Computed values

crystal & symmetry & case & method & energy relative to the unstrained cell [meV/atom] & mean in-plane stress, positive in tension [GPa] \\
\hline
In3Ga3NP4As & P1 & +1.5% (010) biaxial strain & PBEsol & 4.322 & 2.148 \\